CuAu7 (Fm-3m, #225) by optB88-vdW -> electronic DOS in a window of about ±0.4 eV centered on the Fermi energy 0.301 states/eV per atom
hcp scandium (P63/mmc, #194) by WC -> electronic DOS in a window of about ±0.4 eV centered on the Fermi energy 1.643 states/eV per atom
CoNiSi4 (P4/mmm, #123), platinum substituting for nickel, 1 of 4 replaced by AM05 -> electronic DOS in a window of about ±0.4 eV centered on the Fermi energy 0.210 states/eV per atom
CoFe (P-3m1), under +1.5% of biaxial strain in the (0001) plane by PBEsol (remark: not the ground state; doubtful: the run may have ended in a false, metastable or unconverged electronic or spin state) -> electronic DOS in a window of about ±0.4 eV centered on the Fermi energy 1.413 states/eV per atom, spin polarization around the Fermi energy 0.49 %, largest single-site spin moment (m_max) 1.290 Bohr magnetons [measured: unstrained CoFe (Pm-3m): ordered moment = 2.9 μB (for Fe)]
ordered Hf0.5Zr0.5N (P-6m2, #187), neutral vacant nitrogen site, supercell of 36 atoms by PBE -> electronic DOS in a window of about ±0.4 eV centered on the Fermi energy 0.270 states/eV per atom
Sn2S2SeTe (P1), Br substituting for S (site 4 of 4), 1 in 8 by rVV10 -> electronic DOS in a window of about ±0.4 eV centered on the Fermi energy 0.334 states/eV per atom
Mg4Ag3Au (Im-3m), neutral Mg-on-Ag antisite, 64-atom cell by r2SCAN -> electronic DOS in a window of about ±0.4 eV centered on the Fermi energy 0.275 states/eV per atom
MoNiSi (F-43m, #216), palladium substituting for nickel, 1 of 8 replaced by RPBE -> electronic DOS in a window of about ±0.4 eV centered on the Fermi energy 0.936 states/eV per atom, net μ_spin per cell 0.018 Bohr magnetons, largest single-site spin moment (m_max) 0.002 Bohr magnetons
TaVN2 (P3m1) by LDA -> electronic DOS in a window of about ±0.4 eV centered on the Fermi energy 0.487 states/eV per atom
ordered Ge0.25Sn0.75 (P2/m, #10), gallium substituting for tin (next to 1 Ge and 3 Sn), 16.7% Ga-doped by r²SCAN+SOC -> electronic DOS in a window of about ±0.4 eV centered on the Fermi energy 0.250 states/eV per atom
Ta2Mo2S5Te3 (Cm), Cl substituting for S (site 3 of 5), 1 in 10 by r²SCAN+SOC (remark: doubtful) -> electronic DOS in a window of about ±0.4 eV centered on the Fermi energy 0.339 states/eV per atom
SnGe2C (R3m, #160) by PBE -> electronic DOS in a window of about ±0.4 eV centered on the Fermi energy 0.076 states/eV per atom
ordered SnSSe0.25Te0.75 (R3m, #160), neutral vacant sulfur site (site 1 of 2), supercell of 24 atoms by PBEsol -> electronic DOS in a window of about ±0.4 eV centered on the Fermi energy 0.337 states/eV per atom
Pd2Si (palladium silicide) (P31m, #157), germanium substituting for silicon (site 2 of 2), 1 of 9 replaced by PBE+rVV10L -> electronic DOS in a window of about ±0.4 eV centered on the Fermi energy 0.224 states/eV per atom
TiZr2N3 (P-3m1, #164), neutral vacant titanium site, supercell of 24 atoms by SCAN -> electronic DOS in a window of about ±0.4 eV centered on the Fermi energy 0.308 states/eV per atom
TaNb2CN2 (Immm), neutral Nb vacancy, 30-atom cell by r2SCAN (remark: doubtful: the cells may differ in a second way, such as a distortion that only some of them made, so their differences needn't come from the stated change) -> electronic DOS in a window of about ±0.4 eV centered on the Fermi energy 0.340 states/eV per atom
CaCu2O3 (Pmmn, #59) by LDA+U -> electronic DOS in a window of about ±0.4 eV centered on the Fermi energy 0.262 states/eV per atom
Ni5PtSi3 (Amm2, #38) by AM05 (remark: doubtful: it relaxed to a cell whose proportions differ from the given one's by over 8%) -> electronic DOS in a window of about ±0.4 eV centered on the Fermi energy 0.451 states/eV per atom, excess enthalpy over a mechanical mixture of P-62m Pt2Si and P-62m Ni2Si 41.35 meV atom⁻¹
Mn2Co4TlGa (R-3m, #166), lithium substituting for manganese, 1 of 8 replaced by PBE (remark: doubtful) -> electronic DOS in a window of about ±0.4 eV centered on the Fermi energy 0.871 states/eV per atom, spin polarization around the Fermi energy 13.43 %
CoNi2Al3 (P21/m, #11) by PBEsol -> electronic DOS in a window of about ±0.4 eV centered on the Fermi energy 0.537 states/eV per atom
PtPd2Bi3 (R-3c, #167) by PBEsol -> electronic DOS in a window of about ±0.4 eV centered on the Fermi energy 0.504 states/eV per atom
WNb3S7Se (P3m1), neutral S vacancy (site 3 of 7), 36-atom cell by PBE+D3(BJ) (remark: doubtful) -> electronic DOS in a window of about ±0.4 eV centered on the Fermi energy 0.483 states/eV per atom
Ge7Si (R3) by LDA (remark: doubtful) -> electronic DOS in a window of about ±0.4 eV centered on the Fermi energy 0.185 states/eV per atom
HfVO4 (P21/c, #14) by r2SCAN -> electronic DOS in a window of about ±0.4 eV centered on the Fermi energy 0.380 states/eV per atom, spin polarization around the Fermi energy 99.96 %, largest single-site spin moment (m_max) 0.842 Bohr magnetons
Y2CuGa8 (Cmmm) by r²SCAN+rVV10 -> electronic DOS in a window of about ±0.4 eV centered on the Fermi energy 0.324 states/eV per atom
antifluorite Be2B (Fm-3m), neutral B vacancy, 48-atom cell by MS2 -> electronic DOS in a window of about ±0.4 eV centered on the Fermi energy 0.232 states/eV per atom
Ti3C2Si (P63/mmc, #194), arsenic substituting for silicon, 1 of 8 replaced by PBEsol -> electronic DOS in a window of about ±0.4 eV centered on the Fermi energy 0.311 states/eV per atom
Ti2NbCN2 (Immm, #71) by SCAN -> electronic DOS in a window of about ±0.4 eV centered on the Fermi energy 0.349 states/eV per atom
NbSi3C4 (P3m1, #156) by LDA -> electronic DOS in a window of about ±0.4 eV centered on the Fermi energy 0.257 states/eV per atom
orthorhombic platinum silicide (Pnma, #62), neutral vacant platinum site, supercell of 32 atoms by r2SCAN -> electronic DOS in a window of about ±0.4 eV centered on the Fermi energy 0.234 states/eV per atom
HfZr3CN3 (Amm2, #38) by PBEsol -> electronic DOS in a window of about ±0.4 eV centered on the Fermi energy 0.280 states/eV per atom
Sn4Si4C5Ge3 (Pm, #6) by r²SCAN+rVV10 -> electronic DOS in a window of about ±0.4 eV centered on the Fermi energy 0.119 states/eV per atom